ωB97M-V/SMD//B3LYP-D4 with 12 explicit outer waters predicts that the aqueous complexation of [Fe(H<sub>2</sub>O)<sub>6</sub>]³⁺ with the dianion H<sub>2</sub>P<sub>2</sub>O<sub>7</sub>²⁻ yielding [Fe(H<sub>2</sub>P<sub>2</sub>O<sub>7</sub>)(H<sub>2</sub>O)<sub>4</sub>]⁺ plus 2 H<sub>2</sub>O (ligand, in any protonation state: pyrophosphate) (remark: this method missed its lab check; the method's mean absolute error on like measurements is 1.8 log units) has a decadic logarithm of the complexation constant at 25 °C of 6.3 and a standard-state reaction Gibbs free energy (25 °C) of -36.1 kJ mol⁻¹.

HSE06 on r2SCAN geometries predicts that a Ga atom (bonded to 4 O; to 5 O without the defect; 2.33 Å from the defect) at an O vacancy (charge +2; the missing O was bonded to 2 Ga and 2 Zn; nearest metals Ga at 2.1 Å, Zn at 2.2 Å, Zn at 2.3 Å, Ga at 2.3 Å and In at 3.4 Å) in a-InGaZnO<sub>4</sub> obtained at a quenching rate of 3 K ps⁻¹ (remark: such values missed their lab check; a learned potential made the glass) has a NQCC C_Q for Ga-71 of 20.2 MHz.

transition-state theory on ωB97M-V//r2SCAN+rVV10 gives B2H6 adsorbed on Si(110), with one H on each top Si atom (1.25 nm² cell, gas at 10 Pa) (remark: not checked against measurements) a log10 of the equilibrium site occupancy (fraction of sites) by the intact molecule at 250 °C, neglecting reactions of -8.5.

LAK on r2SCAN geometries gives a Zn atom (bonded to 4 O; 3.67 Å from the defect) at interstitial H (charge -1; as a hydroxyl; nearest metals Zn at 2.4 Å, Ga at 2.4 Å, Zn at 2.6 Å, Ga at 2.9 Å and Zn at 3.2 Å) in non-crystalline In–Ga–Zn oxide with [In]:[Ga]:[Zn] = 1:3:6 (remark: such values missed their lab check; a learned potential made the glass; it may ionize in a larger cell; metals trap two of the electrons, and in HSE06 such forms are almost never as stable as charge +1) an electric quadrupole interaction constant C_Q(⁶⁷Zn) of 35.0 MHz.

RPBE ΔSCF on r2SCAN+rVV10 geometries gives a surface Si atom (bonded to 4 Ti, and to 2 C and W of the adsorbate; 0.2 Å above the adsorbate-free surface's top heavy atom) beside intact adsorbed W(CO)6 on pristine (001) facet of C54-type TiSi<sub>2</sub> (coverage 0.64 per nm²) (remark: its lab check passed, but had no case like this; the thin slab distorts; the surface is metastable, as it has a lower form; at best metastable, as a reacted form is lower) a Si 2p3/2 core-level binding energy (CLBE, Fermi-level reference, aligned to one measured peak) of 99.80 eV and a silicon 2p3/2 core-electron binding energy shift (ΔCEBE) from the same level in the substrate of 0.72 eV.

ωB97M-V//PBE0-D3(BJ) predicts that the gas-phase reaction SiHMe3 + HF → SiHMe2F + CH4 has a heat of reaction at 298 K (ΔH, negative if exothermic) of -146.1 kJ mol⁻¹, a Gibbs free energy of reaction at 298 K and 1 bar of -148 kJ mol⁻¹, a Gibbs free energy of reaction at 500 K and 1 bar of -148 kJ mol⁻¹ and a Gibbs free energy of reaction at 700 K and 1 bar of -148 kJ mol⁻¹.

PBEsol on rescaled r2SCAN geometries gives the W_Al-O_i pair in Al (aluminum) (#225) (108-site supercell, 5.23 Å apart, sharing no host neighbours, O beside 4 Al) (remark: not checked against measurements; takes r2SCAN's k-mesh correction, which is too large for this functional; may not be converged with the k-mesh) a binding energy E<sub>b</sub> (positive values indicate an attractive interaction) of 0.069 eV.

scalar-relativistic Hartree-Fock predicts that a free pair of neutral calcium and rhenium atoms (lowest electronic state found, head-on collision, by centre-of-mass energy) (remark: not checked against measurements; lacks spin-orbit coupling, which matters here) has a minimum approach distance at an energy of 3 eV of 2.266 Å, a minimum approach distance at an energy of 10 eV of 1.713 Å, a minimum approach distance at an energy of 30 eV of 1.392 Å and a minimum approach distance at an energy of 100 eV of 1.090 Å.